First-principles data

| formula | symmetry | system | functional | remark | result |
|---|---|---|---|---|---|
| sinoite (disilicon dinitride oxide) | - | aluminum on the silicon site next to boron on the silicon site, charge -1, spin 1/2, about C1 symmetry, nucleus: Si with 1 O at 1.61 Å and 3 N at 1.74 Å, 4.0 Å from the atom with the most spin | HSE | the isotropic part lacks core polarization | ²⁹Si a_iso -4.98 MHz; b(²⁹Si) (A∥ = a + 2b) -0.94 MHz |
| cristobalite-like germanium diselenide | I-42d, tetragonal | tungsten interstitial | DD-RSH-CAM | - | nearest-neighbour W–Se distance, charge state +3 2.56 angstrom; nearest-neighbour W–Se distance, charge state +2 2.56 angstrom; nearest-neighbour W–Se distance, charge state +1 2.48 angstrom; nearest-neighbour W–Se distance, charge state 0 2.48 angstrom; nearest-neighbour W–Se distance, charge state -1 2.29 angstrom; nearest-neighbour W–Se distance, charge state -3 2.46 angstrom |
| phosphorus at the coincidence-lattice interface of molybdenum (110) with the nitrogen-terminated (0001) face of WC-type TaN | - | minimum-energy interstitial site, 1 solute atom/1.05 nm², supercell matching 15:14 surface cells, rotation θ = 0.4°, ε(TaN) = 1.4%, -0.7% | r²SCAN | not checked against measurements; an idealized interface, with no sites tried inside the TaN | energy of the segregated solute minus that of the solute on a substitutional site in bulk Mo 0.24 eV |
| the reaction CH3CH2OH* → CH3CHOH* + H* on Ir(111) precovered with 2.5 Me-amd per nm² | - | 1.61 nm² cell, Me-amd: N,N'-dimethylacetamidinate | RPBE//rev-vdW-DF2 | not checked against measurements | reaction energy at infinite separation of the adsorbed species 0.56 eV |
| α-cristobalite SiO2(101) with 4.9 single silanols per nm² | - | reaction O-Ga(NMe2)2* + H → O-Ga(NMe2)(NMeCH2)* + H2 (hydrogen abstraction by a radical; following O-H* + Ga(NMe2)3 → O-Ga(NMe2)2* + HNMe2; the grafted Ga is bonded to one O and one OH of the surface), 1.63 nm² cell | r2SCAN+rVV10 | - | Bader charge on the reacting C atom in the transition state 0.34 e |
| InP (F-43m) with Zr replacing 3.12% of the In atoms (6.1×10²⁰ cm⁻³) | - | neutral dopants repeated periodically, r2SCAN-rVV10 lattice constants of the undoped host, site symmetry -42m, SOC neglected | r²SCAN | the same calculation in HSE06 missed its lab check; another form is close in energy, and other methods may prefer it; the band is ill-defined at some k-points; dopant states pin the Fermi level, so the carrier count is an estimate | E_F − E_VBM 1.413 eV; upward shift of the absorption onset energy 0.345 eV |
| unpassivated (110) face of rutile-structured GeO2 | - | ordered monolayer of the alcohol C4H10O (R-OH → RO* + H*, R = butyl, H* on a surface anion) | optB88-vdW on rev-vdW-DF2 geometries | not checked against measurements; sensitive to the slab's thickness; a small difference, which magnifies errors; at one density or more, protons moved, so the layer isn't quite the equation's product | ΔE_rxn per additional molecule for a coverage change from 2.80 to 3.74 nm⁻² (exothermic if negative) -1.6 eV; ΔE_rxn per additional molecule for a coverage change from 3.74 to 4.20 nm⁻² (exothermic if negative) -0.7 eV |
| aluminum phosphide | F-43m, cubic | tensile axis ∥ [100], all other σ_ij = 0 | HSE06 on r2SCAN geometries | past the first instability in r2SCAN; on a coarse k-mesh that may miss the band edges | bandgap at the r2SCAN peak stress 0.00 eV |
| titanium diboride | P6/mmm, hexagonal | Re in solid solution, element-rich limits at μ_i = μ_i(pure element) or where a vacancy formation energy reaches zero, other compounds neglected | RPBE on r2SCAN geometries | the same calculation in r2SCAN missed its lab check; may not be converged with the cell's size; this route is in doubt | Ti-rich equilibrium activation enthalpy of diffusion via V_Ti, with its most stable site as the zero of energy 10.88 eV; equilibrium activation energy for diffusion by the Ti vacancy mechanism, relative to its most stable site (B-rich limit) 7.78 eV |
| Ga-Zn-O in the amorphous phase (Ga:Zn at. ratio 1:2) | - | Zn atom (bonded to 4 O at 1.87 to 2.09 Å) (the higher in coupling of 2 such), pristine structure from quench run 3 | HSE06 on r2SCAN geometries | such values missed their lab check; a learned potential made the glass | ⁶⁷Zn quadrupolar coupling constant C_Q 24.4 MHz |
| a-InGaZnO (In:Ga:Zn = 2:3:1) | - | Ga atom (neighbours O at 1.90, 1.91, 1.92, 1.98, 2.18 and 2.28 Å; nearest metal In at 2.93 Å; 2.86 Å from the defect) at interstitial H (charge +1; as a hydroxyl; nearest metals Ga at 2.4 Å, Ga at 2.5 Å, In at 2.7 Å, Ga at 2.9 Å and Ga at 3.0 Å) | LAK ΔSCF on r2SCAN geometries | not checked against measurements; a learned potential made the glass; without the cell's charged background, about 0.2 eV higher per unit of positive charge | Ga 2p binding energy relative to the average for gallium in the defect-free film 0.30 eV |
| a Si vacancy near the interface of HfO2 on Si(001) | - | 3.0 Å into the Si from interface 2, the lower (001) face of Si against HfO2, at a site bonded to 4 Si | TASK | one site in one model; a broken-symmetry spin state; the same calculation in HSE06 missed its lab check | effective correlation energy U for defect charge q = -1 0.54 eV |
| N_O defect near the interface between amorphous SiO2 and the amorphous InGaZnO4 beneath it | - | site in the amorphous SiO2 film, 0.3 Å off interface 1, bonds to 1 indium, 1 silicon and 1 zinc | HSE | one site in one model; a metastable level; a nearby site is lower; a lower state of another sort isn't counted; includes a wider rearrangement of the stack; not converged with the cell's size; an unsure charge correction; its depth differs with its charge; this method missed its lab check | E(+4/+3) − E_V, with E_V of amorphous SiO2 2.00 eV; energy from the +4/+3 transition level up to the amorphous SiO2 CBM 5.48 eV |
| amorphous InGaZnO4 with a surface OH density of 6.9 nm⁻² | - | band of the antisymmetric Zn-O stretch of O bonded to Al and two Zn (mixed with the skeletal bend at Al bonded to two Cl and two O; one mode per cell) at the reacting site before the step O-AlCl2* + H2O → O-AlCl(OH)* + HCl (earlier: AlCl3 monomer binds at O-H and loses Cl as HCl), 1.2 nm² per periodic cell | rev-vdW-DF2 | not checked against measurements; one small patch, and a learned potential made the glass | infrared intensity I_⊥ (per cell, field perpendicular to the surface plane) 0.2 km/mol |
| aluminum nitride | - | silver on the aluminum site, charge -1, spin 1/2, about C3v symmetry, nucleus: N with 4 Al at 1.91 Å, 5.19 Å from the atom with the most spin | r2SCAN on HSE06 geometries | - | ¹⁴N NQCC 0.21 MHz; Voronoi spin population of the atom 0.030 electrons |
| hydroxylated bixbyite In2O3(111), with 3.4 bridging OH per nm² | - | C atom (in C5H7O2; bonded to O and 2 C; one of 2 alike) of reacted acetylacetone (enol) (split into C5H7O2 (on In) and H (on O)), coverage 0.56 per nm² | PBEsol ΔSCF on r2SCAN+rVV10 geometries | other products may be lower; less sure, as electrons probably drifted into a level that the hole pulls down | C 1s BE (vs. E_vac of the adsorbate-free surface, one-point calibration to experiment) 291.28 eV |
| Si on C's site near the interface of nitrided SiO2 on the polar faces of 4H-SiC | - | 0.4 Å into the 4H-SiC from interface 2, the C face, (000-1), of 4H-SiC against nitrided SiO2, at a site bonded to 1 O + 3 Si | HSE | one site in one model; one charge is only metastable; a charge may be bound only by the small cell; this method missed its lab check | vertical (-2 → -1) level relative to the valence band maximum of 4H-SiC 3.39 eV; Franck-Condon relaxation energy in charge state -1 after the vertical transition from -2 0.59 eV; total mass-weighted displacement, -1/-2 1.7 amu^½ Å |
| germanium | Fd-3m, cubic | N substituting for Ge at the (111) coherent twin boundary, 0 charge state, its own carrier present, heavy-doping regime | r2SCAN (VASP) | - | Bader charge of N at the site nearest the fault plane -1.2 e; minimum N–Ge separation for the site nearest the fault plane 2.131 angstrom; distance of the N atom from its nominal position when occupying the site nearest the fault plane 0.01 angstrom; Bader charge on N in the bulk-like region far from the fault -1.2 e; distance from N to its nearest Ge neighbor in the bulk-like region far from the fault 2.128 angstrom; off-center displacement of N far from the fault 0.01 angstrom |
| TiN | Fm-3m | ordered alloy with Ir on 1 of 8 Ti sites, neutral Ti7IrN8 cell of symmetry Fm-3m, in tension along [100], other stresses relaxed | RPBE | not checked against measurements; earlier instabilities weren't tested; the pure host has one before its peak | ideal strength in tension (first peak of the true stress vs. strain curve) 19.8 GPa; engineering strain corresponding to the ideal tensile strength 22.5 %; Δσ_ideal/σ_ideal(pure host) -30.1 % |
| perovskite-phase BaZrO3 with 2 scandium substituted for zirconium and 1 oxygen vacancy for every 8 formula units | - | lowest-energy configuration found, zero stress, Amm2, pseudocubic axes a ≤ b ≤ c | GGA-PBEsol | not checked against measurements; its symmetry isn't settled | unit cell parameter a 4.162 angstrom; unit cell parameter b 4.162 angstrom; c-axis lattice constant 4.173 angstrom; V_f.u. 72.29 Å³; ⟨B–X–B⟩ angle (B = octahedral cation, X = bridging anion) 170.4 deg; maximum deviation of the cell angles from 90° 0.1 deg |
| As2Se3 (amorphous) | - | reaction As-As + HCl → As-Cl + H-As of one molecule with one As-As bond, single bond picked as typical, 2.5 Å, attacked As with Se/As neighbour counts 2/1, leaving As with Se/As counts 2/1, angles 89° and 101° to the bond | r2SCAN+rVV10 | this method missed its lab check on reaction energies; a learned potential made the glass | reaction Gibbs energy at 25 °C and 1 bar partial pressure of each gas 0.82 eV; reaction Gibbs energy at 400 °C and 1 bar partial pressure of each gas 1.37 eV; reaction Gibbs energy at 900 °C and 1 bar partial pressure of each gas 2.06 eV |
| clean (110) surface of molybdenum | - | C atom (in C8H24N4Ta; bonded to 3 H and N; one of 8 alike) of reacted Ta(NMe2)5 (split into C8H24N4Ta (on Mo) and C2H6N (on Mo)), 0.89 nm⁻² coverage | PBEsol ΔSCF on r2SCAN+rVV10 geometries | not checked against measurements; other products may be lower; the hole is probably overscreened in this small cell; a charge-transfer final state, so the main line may lie higher | C 1s XPS chemical shift vs. C bonded to 3 H and N in gas-phase Ta[N(CH3)2]5 (adsorbate-free surface work function added) 0.13 eV |
| clean (100) surface of copper | - | Cl atom (bonded to 4 Cu of the surface) of reacted SiH2Cl2 (split into ClH2Si (on Cu) and Cl (on Cu)), 0.99 nm⁻² coverage | RPBE ΔSCF on r2SCAN+rVV10 geometries | its lab check passed, but had no case like this; other products may be lower | Cl 2p3/2 binding energy (referenced to the Fermi level, calibrated to one measured line) 198.75 eV |
| Hf-substituted Ruddlesden-Popper Sr5Ti4O13 (1 Hf on Ti sites per 2 f.u.) | - | zero-stress geometry, space group P1, axes taken from the ideal Ruddlesden-Popper cell, a ≤ b | GGA-PBEsol | the same calculation in PBEsol on the r2SCAN+rVV10 structure missed its lab check | electronic dielectric constant along a 5.61; high-frequency dielectric constant along b 5.61; ε^∞_cc 5.47 |